DFT results

According to rVV10, a nanosheet of CaS$_2$O$_6$ (R3, rhombohedral) (2 layers thick) (remark: doubtful) has an electron affinity of 3.11 eV.
At the PBEsol+D3 level, the (010) surface of Ca3SiO4Br2 (P-1) (14.6 Å film) shows an electron affinity of 1.62 eV.
According to HSE06+D3, a nanosheet of Mg$_2$Al$_2$Se$_3$Te$_2$ (P-3m1, trigonal) (1-layer) has an electron affinity of 2.79 eV.
At the HSEsol level, the BeZnSn$_2$As$_4$(1 0 0) surface (I-42m, tetragonal) (t$_{film}$ = 14.4 Å) shows an electron affinity of 4.30 eV.